Simulation summary

[r2SCAN] Pb₂RuI₆ (P3̄1m): E_form = -0.48 eV per atom
[r2SCAN] LaPd₃Si (Imma): E_form = -0.83 eV per atom
[r2SCAN] Tc₆Ni₃Pd₅ (P6̄): E_form = -0.04 eV per atom
[r2SCAN] Cu₃AsTe₄ (P6₃mc): E_form = -0.06 eV per atom
[r2SCAN] PbHg₆As₂S₂F₆ (P3m1): E_form = -1.07 eV per atom
[r2SCAN] Rb₁₇Na₆InAl₈F₄₈ (R3m): E_form = -3.39 eV per atom
[r2SCAN] La₄Rh₃ (I4̄3d): E_form = -0.74 eV per atom
[HSE06] Li3Cu2AlSi2S8 (Pma2): E_form = -0.99 eV per atom